Calculated properties

Crystal	Space group	Case	Method	Remark	Result
Mg2 Y1 (001)	I41/amd	6.9 Å film	mBEEF	-	DOS within ~0.2 eV of EF 0.705 states/eV per atom
NaCl-type CeO (001)	-	12.3 Å film	DFT (PBEsol)	-	DOS within ~0.2 eV of EF 2.239 states/eV per atom
C1 Ga1 Ti6 (11-20)	R-3	11.6 Å film	r2SCAN meta-GGA	-	DOS within ~0.2 eV of EF 1.058 states/eV per atom
In3 Rh2 Sc3 (10-10)	P-62m	12.8 Å film	DFT-LDA	doubtful	DOS within ~0.2 eV of EF 0.635 states/eV per atom
Al1 W1 (001)	P4/nmm	11.6 Å film	SOGGA	-	DOS within ~0.2 eV of EF 0.215 states/eV per atom
Cu2 Sc1 Y1 (110)	P4/mmm	7.0 Å film	r2SCAN meta-GGA	-	DOS within ~0.2 eV of EF 0.877 states/eV per atom
Ga1 La3 O1	C2/m	-	r2SCAN meta-GGA	-	DOS within ~0.2 eV of EF 0.788 states/eV per atom
Ga2 Ge1 Rh2	P-3m1	-	DFT-LDA	-	DOS within ~0.2 eV of EF 0.547 states/eV per atom
Ge1 Mg1 Pd1 Pt1 (110)	F-43m	4.4 Å film	MS-B86bl	-	DOS within ~0.2 eV of EF 0.579 states/eV per atom
BaCoSi2	Pmmn	-	vdW-DF3-opt1	-	DOS within ~0.2 eV of EF 0.542 states/eV per atom
C4 Mo1 Nb2 W1 (11-20)	P3m1	4.4 Å film	DFT (PBEsol)	-	DOS within ~0.2 eV of EF 0.645 states/eV per atom
Ag3 Ga1 Pd4	I4/mmm	-	DFT (PBEsol)	-	DOS within ~0.2 eV of EF 0.241 states/eV per atom; modulus of rigidity (Hill average) 44.03 GPa; Hill-averaged Young's modulus 121.0 GPa; c11 216.5 GPa; c12 106.3 GPa; c13 153.0 GPa
Mo3 Ti1	-	thin (010)-oriented layer, about 9 Å thick ({110} on the underlying cubic axes), with Nb for the outermost Ti	DFT (PBEsol)	-	DOS within ~0.2 eV of EF 0.826 states/eV per atom
Ag2 Ir1 Y3 (10-10)	P-3m1	12.8 Å film	DFT (PBEsol)	-	DOS within ~0.2 eV of EF 0.731 states/eV per atom
Au1 Pd5	C2/m	-	r2SCAN meta-GGA	-	DOS within ~0.2 eV of EF 1.713 states/eV per atom
Au5 Ti3	P4/mmm	-	PBEsol+SOC	-	DOS within ~0.2 eV of EF 0.892 states/eV per atom; maximum atom-resolved spin moment 0.254 μB; maximum absolute site-resolved orbital moment m_orb 0.008 μB